[RPBE] Al on the Ni sublattice at the Σ7 (321)[1̄11] symmetric tilt GB of CsCl-ordered NiAl, one antisite atom per 0.92 nm² (remark: not checked against measurements): E_seg,min (from a substitutional site in bulk NiAl, negative if bound) = -0.85 eV
[LAK on r2SCAN geometries] amorphous 1:1:2 indium-gallium-zinc oxide, O atom (bonded to 4 In; 2.77 Å from the defect) at an O vacancy holding one H (charge +1; as H on metal; the missing O was bonded to 2 In and 2 Zn; nearest metals Zn at 1.8 Å, In at 2.1 Å, In at 2.3 Å, Zn at 2.5 Å and In at 3.1 Å) (remark: such values missed their lab check; a learned potential made the glass): oxygen-17 quadrupolar coupling C_Q = 4.32 MHz